{"formula": "ZnCu2AuY4", "sg": "No. 166", "case": "(10-10) facet, 5.7 Å film", "xc": "PET-OMAD-S (machine-learned potential)", "surface energy [J/m2]": 1.10}
{"formula": "ordered Zr0.8Ti0.2In", "sg": "No. 123", "case": "(110) facet, 4.4 Å film", "xc": "r2SCAN", "surface energy [J/m2]": 1.38}
{"formula": "Cu3Ba2O5", "sg": "No. 65", "case": "(100) facet, 4.0 Å film", "xc": "optPBE-vdW", "remark": "doubtful: it includes the strain energy of another functional's geometry", "surface energy [J/m2]": 0.78}
{"formula": "Y4AlSe2", "sg": "Cmcm", "case": "(110) surface, 7.6 Å film", "xc": "HISS", "remark": "doubtful: it includes the strain energy of another functional's geometry", "surface energy [J/m2]": 1.07}
{"formula": "NbTiGe", "sg": "No. 189", "case": "(10-10) facet, 11.9 Å film", "xc": "PBEsol", "surface energy [J/m2]": 2.49}
{"formula": "Sn2Cu2La3", "sg": "No. 71", "case": "(100) facet, 4.4 Å film", "xc": "MACE-MPA-0 (machine-learned potential)", "surface energy [J/m2]": 0.83}
{"formula": "AgPt5", "sg": "No. 65", "case": "(100) facet, 7.9 Å film", "xc": "r2SCAN", "surface energy [J/m2]": 1.84}
{"formula": "Pd5Hf3", "sg": "No. 123", "case": "(110) facet, 4.8 Å film", "xc": "WC", "remark": "doubtful: it includes the strain energy of another functional's geometry", "surface energy [J/m2]": 1.81}
{"formula": "Al2Zn2Mg", "sg": "No. 139", "case": "(100) facet, 11.6 Å film", "xc": "HSEsol", "remark": "doubtful: it includes the strain energy of another functional's geometry", "surface energy [J/m2]": 1.16}
{"formula": "Li2RbSbBr6", "sg": "No. 148", "case": "(11-20) facet, 10.3 Å film", "xc": "LDA", "remark": "doubtful: it includes the strain energy of another functional's geometry", "surface energy [J/m2]": 0.22}
{"formula": "Ti3TaMo8", "sg": "Immm", "case": "(001) surface, 4.8 Å film", "xc": "r2SCAN", "surface energy [J/m2]": 3.77}
{"formula": "Ag4Pd3", "sg": "No. 71", "case": "(100) facet, 5.6 Å film", "xc": "PBEsol", "surface energy [J/m2]": 1.54}
{"formula": "Al3AgTi2", "sg": "No. 156", "case": "(11-20) facet, 8.7 Å film", "xc": "r2SCAN", "surface energy [J/m2]": 1.42}
{"formula": "Ru3TaGe2", "sg": "No. 123", "case": "(110) facet, 8.5 Å film", "xc": "HSE06", "remark": "doubtful: it includes the strain energy of another functional's geometry", "surface energy [J/m2]": 1.63}
{"formula": "Fe3C-type Pt3Si", "case": "(001) facet, 13.8 Å film", "xc": "PET-OMAD-S (machine-learned potential)", "surface energy [J/m2]": 1.92}
{"formula": "MoTi3C3", "sg": "No. 63", "case": "(001) facet, 10.7 Å film", "xc": "HSE06", "remark": "doubtful: it includes the strain energy of another functional's geometry", "surface energy [J/m2]": 1.86}
{"formula": "ordered Cd0.5Hg0.5S0.25Te0.75", "sg": "No. 8", "case": "(010) facet, 6.7 Å film", "xc": "HISS", "remark": "doubtful: it includes the strain energy of another functional's geometry", "surface energy [J/m2]": 0.23}
{"formula": "Mg2Cd3S5", "sg": "R-3m", "case": "(11-20) surface, 5.6 Å film", "xc": "PBEsol+D3(BJ)", "remark": "doubtful: it includes the strain energy of another functional's geometry", "surface energy [J/m2]": 1.34}
{"formula": "FeNbGe2", "sg": "P4/nmm", "case": "(100) surface, 7.2 Å film", "xc": "PBEsol", "surface energy [J/m2]": 1.96}
{"formula": "Pt4RhTa5", "sg": "No. 123", "case": "(110) facet, 7.9 Å film", "xc": "r2SCAN+SOC", "remark": "doubtful: it includes the strain energy of another functional's geometry", "surface energy [J/m2]": 2.80}
{"formula": "MgNiSn2", "sg": "Cmmm", "case": "(100) surface, 6.9 Å film", "xc": "PBEsol", "surface energy [J/m2]": 0.86}
{"formula": "Zn4AuHf", "sg": "No. 191", "case": "(11-20) facet, 6.4 Å film", "xc": "PET-MAD-S 1.6 (machine-learned potential)", "surface energy [J/m2]": 1.41}
{"formula": "RhPdZnGa", "sg": "P4mm", "case": "(110) surface, 8.6 Å film", "xc": "LDA", "remark": "doubtful: it includes the strain energy of another functional's geometry", "surface energy [J/m2]": 1.60}
{"formula": "Ga5P2AsSb2", "sg": "Imm2", "case": "(100) surface, 8.1 Å film", "xc": "r2SCAN", "surface energy [J/m2]": 0.64}